Calculated properties

- CsAu2 [P6/mmm, no. 191]: DFT-PBEsol ρ0 × λ (∥ c) 216.9 10⁻¹⁶ Ω m²